Calculated properties

gas-phase reaction Al(C2H5)2(MeCp) → Al(MeCp) + CH3CH2CH2CH3
functional: ωB97M(2)//PBE0-D3(BJ)
remark: not checked against measurements
reaction enthalpy at 298 K: 8.9 kJ/mol

gas-phase oxidative addition of H2O to Co(CO)3 to form CoH(OH)(CO)3
functional: ωB97M-V//ωB97X-D3(BJ)
remark: this method missed its lab check on transition metals' reaction enthalpies
reaction enthalpy at 298 K: 35.0 kJ/mol
Gibbs energy of reaction at 100 °C and 1 bar: 84.3 kJ/mol
Gibbs energy of reaction at 200 °C and 1 bar: 97.7 kJ/mol
Gibbs energy of reaction at 300 °C and 1 bar: 111.0 kJ/mol
Gibbs energy of reaction at 400 °C and 1 bar: 124.1 kJ/mol

gas-phase abstraction from TaI5 by CH3 to form TaI4 and CH3I
functional: CCSD(T)//ωB97X-D3(BJ)
remark: the same calculation in ωB97M-V missed its lab check on transition metals' reaction enthalpies; strong spin-orbit coupling is left out
reaction enthalpy at 298 K: -50.5 kJ/mol

gas-phase reaction CH3N(CH3)CH2CHCH2 → CH3N(CH3)CHCHCH2 + H
functional: PBE0-D3(BJ)
remark: not checked against measurements
reaction enthalpy at 298 K: 302.1 kJ/mol
reaction entropy at 298 K and 1 bar: 122 J/(mol K)